Formula, Symmetry, Case, Method, Remark, Ionization energy [eV], experiment
AuPS4, "I-4, tetragonal", "(1 0 0) surface plane, film thickness 9.8 Å", vdW-DF-cx, -, 5.95, -
ordered Sn0.5Ge0.5Se, "Pmc21, orthorhombic", "two-dimensional structure, 3 ML", LDA, doubtful, 5.17, -
ordered Mg0.5Cd0.5Te, "R3m, rhombohedral", "(11-20) surface plane, film thickness 4.6 Å", HSE06@PBE, -, 6.15, -
In2SbI, "P63mc, hexagonal", "two-dimensional structure, 2 ML", r2SCAN+D3(BJ), doubtful, 4.23, -
zinc-blende aluminum arsenide, "F-43m, cubic", "(1 1 0) surface plane, film thickness 10.0 Å", PBE+D3(BJ), -, 5.39, AlAs (F-43m): ionisation energy 6 eV
4H-SiC, P63mc, "(10-10) surface, 10.7 Å film, hydrogen-capped", HSE06@PBE, -, 5.60, -
Li3Sb, P63/mmc, "(11-20) surface, 4.6 Å film", PBE+D3, -, 3.42, "Li3Sb (α, Na3As type, P63/mmc): ionisation energy 3.9 eV (photoemissive threshold)"
HfSnN2Cl2, -, two-dimensional structure, PBE, -, 7.27, -
In5P2AsSb2, "Cm, monoclinic", "(0 1 0) surface plane, film thickness 6.5 Å", PBE+D3(BJ), -, 4.77, -
Mg2ZnO3, Immm, "(010) surface, 8.6 Å film", WC, -, 5.02, -
Bi5SbTe3Se6, -, two-dimensional structure, r2SCAN+D4, doubtful, 5.56, -
ordered Zr0.75Hf0.25Se2, "Pmm2, orthorhombic", "two-dimensional structure, 2 ML", LDA, doubtful, 6.00, -
MgZnO2, Pmn21, "(100) surface, 5.0 Å film", PBE+D3(BJ), -, 5.52, -
ZrSnS4, "P2/m, monoclinic", "two-dimensional structure, 3 ML", LDA, -, 6.71, -
Mg2AsI, "R3m, rhombohedral", "(11-20) surface plane, film thickness 4.4 Å", LDA, -, 5.43, -
MnC2O6, "P21/c, monoclinic", "two-dimensional structure, 1-layer", PBE+D3(BJ), -, 8.44, -